[r²SCAN on r²SCAN+rVV10 geometries] uncovered (111) face of iridium, surface Ir atom (bonded to H and 9 Ir, and to B of the adsorbate; 0.1 Å above the adsorbate-free surface's top heavy atom; one of 2 alike) beside reacted BH3 (split into BH (on Ir) and 2 × H (on Ir)), coverage 0.98 per nm² (remark: other products may be lower): Bader charge of Ir (ground state) = -0.16 e, Bader charge of Ir (with the core hole, counting its charge) = -0.32 e